1. GaAl3Sb3As in Pmm2, +1.5% biaxial strain in the (100) plane: HSE06 frequency of the lowest Γ-point optical mode (negative values denote imaginary frequencies) 66.21 cm^-1